Computed values

r²SCAN+D3(BJ)-ATM run on Fr2Te2Zn (space group C2/c, #15), neutral missing Zn atom, 30-atom supercell finished: net spin moment of the cell = 2 μB, largest spin moment on one atom = 0.265 μB
HISS run on Al2CuO4 spinel, substitutional Cl on the O site, 3.12% Cl-doped finished: net spin moment of the cell = 7 μB, largest spin moment on one atom = 0.832 μB
BEEF-vdW run on In7FeSe8 (space group Pm), middle pair (remark: doubtful: the moment doesn't fit the electron count, so bands are partly filled on this k-mesh) finished: net spin moment of the cell = 7.589 μB, largest spin moment on one atom = 3.187 μB
LDA run on In3GaAl2P6 (space group Cm), neutral P vacancy (site 6 of 6), 36-atom cell (remark: doubtful) finished: net spin moment of the cell = 0.000 μB, largest spin moment on one atom = 0.000 μB
rVV10 run on Hf2S3Se3Sn (space group P3m1, #156), substitutional Al on the Sn site, on 1 of 4 sublattice sites (remark: doubtful) finished: net spin moment of the cell = 0.409 μB, largest spin moment on one atom = 0.024 μB
PBEsol run on Ruddlesden-Popper Ba2ZrO4 (space group I4/mmm), Ga substituting for Zr, 1 in 5 (remark: doubtful) finished: net spin moment of the cell = 0.394 μB, largest spin moment on one atom = 0.037 μB
PBEsol run on CuO4S, substitutional Cl on the O site (1-fold site) in a sheet, on 1 of 16 sublattice sites (remark: not the ground state) finished: net spin moment of the cell = 3 μB, largest spin moment on one atom = 0.549 μB
PBEsol run on CsFeMo2O8 (space group P-3, #147), neutral antisite Fe on the Mo sublattice, 36-atom supercell (remark: not the ground state) finished: net spin moment of the cell = 17 μB, largest spin moment on one atom = 3.760 μB
B3LYP run on PtS6SnZr (space group P3m1, #156), substitutional Ta on the Zr site, on 1 of 4 sublattice sites (remark: doubtful) finished: net spin moment of the cell = 0.500 μB, largest spin moment on one atom = 0.158 μB
AM05 run on WO3 (space group P-421m), Ir substituting for W, 1 in 8 (remark: doubtful: the moment doesn't fit the electron count, so bands are partly filled on this k-mesh) finished: net spin moment of the cell = 2.334 μB, largest spin moment on one atom = 0.900 μB
PBEsol run on F6HfMn (space group Fm-3m, #225), substitutional Nb on the Hf site, on 1 of 4 sublattice sites finished: net spin moment of the cell = 21 μB, largest spin moment on one atom = 4.364 μB
r²SCAN+D3(BJ)-ATM run on Nb2O8TiZn (space group P2, #3), neutral missing O atom (site 2 of 4), 24-atom supercell finished: net spin moment of the cell = 2 μB, largest spin moment on one atom = 0.572 μB
RS-DDH run on Al2Ga5Sb7 (space group I-4m2, #119), substitutional Sn on the Sb site (site 4 of 4), 7.14% Sn-doped (remark: doubtful) finished: net spin moment of the cell = 0.000 μB, largest spin moment on one atom = 0.000 μB
PBEsol run on F6LiRbSn (space group P312, #149), neutral H interstitial defect, 27-atom supercell finished: net spin moment of the cell = 1 μB
AM05 run on AuH3K (space group I4/mmm, #139), substitutional Ca on the K site, on 1 of 8 sublattice sites (remark: doubtful) finished: net spin moment of the cell = 0.000 μB, largest spin moment on one atom = 0.000 μB
PBEsol run on GeO2 (space group I4/m, #87), substitutional vanadium on the Ge site, 25% V-doped finished: net spin moment of the cell = 1 μB, largest spin moment on one atom = 0.814 μB
r2SCAN run on AgSSeY (space group R-3m, #166), substitutional P on the S site, on 1 of 8 sublattice sites finished: net spin moment of the cell = 1 μB, largest spin moment on one atom = 0.398 μB
r2SCAN run on Ca3O6Ru (space group R-3, #148), substitutional F on the O site (site 2 of 2), on 1 of 24 sublattice sites finished: net spin moment of the cell = 9 μB, largest spin moment on one atom = 1.448 μB
r2SCAN run on Ni4ZnO8 (space group R-3m), neutral O vacancy (3-fold site), 26-atom cell (remark: not the ground state) finished: net spin moment of the cell = 6 μB, largest spin moment on one atom = 1.620 μB
vdW-DF2 run on wurtzite ZnS (space group P63mc), Na substituting for Zn, 1 in 18 (remark: doubtful) finished: net spin moment of the cell = 0.230 μB, largest spin moment on one atom = 0.023 μB
r2SCAN run on kaliochalcite (Cu2H3KO10S2), neutral missing Cu atom, 36-atom supercell finished: net spin moment of the cell = 1 μB, largest spin moment on one atom = 0.683 μB
r2SCAN run on CaF6He2Zr (space group Fm-3m, #225), neutral missing Zr atom, 40-atom supercell finished: net spin moment of the cell = 4 μB
PBEsol run on CdF7TlZr (space group Cmcm, #63), neutral missing Tl atom, 40-atom supercell finished: net spin moment of the cell = 1 μB, largest spin moment on one atom = 0.355 μB
r2SCAN run on GdNbO4 (space group C2/c, #15), substitutional In on the Nb site, on 1 of 4 sublattice sites finished: net spin moment of the cell = 26 μB, largest spin moment on one atom = 6.746 μB
B3LYP run on Hg5SSeTe3 (space group Cm, #8), substitutional Bi on the Te site (site 3 of 3), on 1 of 9 sublattice sites (remark: doubtful) finished: net spin moment of the cell = 0.500 μB, largest spin moment on one atom = 0.068 μB
PBEsol run on wurtzite GaAs (space group P63mc), Hf substituting for Ga, 4.17% Hf (remark: doubtful) finished: net spin moment of the cell = 0.490 μB, largest spin moment on one atom = 0.123 μB
r2SCAN run on In5As3S3 (space group Pm), neutral In vacancy (next to 3 As and 1 S), 33-atom cell (remark: doubtful: the moment doesn't fit the electron count, so bands are partly filled on this k-mesh) finished: net spin moment of the cell = 0.667 μB, largest spin moment on one atom = 0.143 μB
r2SCAN run on Ti2Fe2IrRhAl2 (space group P-4m2), neutral Ir-on-Al antisite, 32-atom cell (remark: doubtful: the moment doesn't fit the electron count, so bands are partly filled on this k-mesh) finished: net spin moment of the cell = 2.87 μB, largest spin moment on one atom = 1.534 μB
PBEsol run on Gd3TaO7 (space group C2221), Se substituting for O (site 3 of 5), 1 in 28 finished: net spin moment of the cell = 84 μB, largest spin moment on one atom = 6.854 μB
PBEsol run on HfWO5 (space group Pm), neutral W vacancy (site 2 of 2), 28-atom cell (remark: doubtful: the cell isn't fully relaxed) finished: net spin moment of the cell = 5.984 μB, largest spin moment on one atom = 0.617 μB
r²SCAN+rVV10 run on Cd2HgS5Zn2 (space group Cm, #8), neutral missing Zn atom (site 2 of 2), 30-atom supercell (remark: doubtful: the moment doesn't fit the electron count, so bands are partly filled on this k-mesh) finished: net spin moment of the cell = 0.897 μB, largest spin moment on one atom = 0.126 μB
B1WC run on RbAuTe (space group P63/mmc), As substituting for Te, 1 in 8 (remark: doubtful) finished: net spin moment of the cell = 0.472 μB, largest spin moment on one atom = 0.057 μB